zinc-blende GaAs (F-43m), Se on As's site, charge +1; DFT-r2SCAN; Se–Ga interatomic distance (4 closest Ga neighbours): 2.57 Å; stretching force constant between selenium and each of its 4 nearest gallium atoms: 2.7 eV/Å²